DFT results

Q: What does HISS give for a S dopant on an O site (S_O) in monoclinic HfO2 (P2_1/c, monoclinic) (on the O site with 3 Hf neighbours at a mean 2.08 Å, net spin 0 μB at charge +6 and 1 μB at charge +5, in a metastable form at charge +5) (remark: it has rearranged away from the named sites; the same atoms are lower as another defect; one charge is never the lowest (negative U); an unsure charge correction; such values missed their lab check)?
A: The energy released on relaxing charge state +6 from the equilibrium geometry of charge state +5 to its own is 3.06 eV, the Huang–Rhys factor S for relaxation in charge state +6 from the geometry of charge state +5 is 48, the effective phonon energy ħΩ in charge state +6, along the +6/+5 configuration coordinate is 62 meV, the energy released on relaxing charge state +5 from the equilibrium geometry of charge state +6 to its own is 1.66 eV, the Huang–Rhys factor S for relaxation in charge state +5 from the geometry of charge state +6 is 48 and the effective phonon energy ħΩ in charge state +5, along the +6/+5 configuration coordinate is 31 meV.